Simulation summary

crystal  space group  system  theory  remark  result
rutile SnO2  P42/mnm  vacancy of O, charge +2  r2SCAN  such values missed their lab check, which had only other elements  Sn 3d binding energy shift from the defect-free crystal in the initial-state approximation, for one atom 2.3 Å from the defect centre (lower value of 2 site types at this distance) 1.14 eV; initial-state Sn 3d core-level binding energy shift relative to the pristine crystal, averaged over 2 atoms at 2.3 Å from the defect center (higher value of 2 inequivalent site types at that distance) 1.24 eV
tetragonal SnO  -  v_Sn, q = -2  r2SCAN  such values missed their lab check, which had only other elements  initial-state Sn 3d BE shift vs. the perfect crystal (avg. of 4 atoms, 3.5 Å from defect center) -0.62 eV; initial-state Sn 3d BE shift vs. the perfect crystal (avg. of 2 atoms, 3.7 Å from defect center) -0.56 eV; tin 3d initial-state chemical shift in binding energy, referenced to the perfect lattice and averaged over the 2 atoms in the lower-valued of 2 distinct sets lying 3.8 Å from the centre of the defect -0.55 eV; initial-state Sn 3d core-level binding energy shift relative to the pristine crystal, averaged over 4 atoms at 3.8 Å from the defect center (higher value of 2 inequivalent site types at that distance) -0.24 eV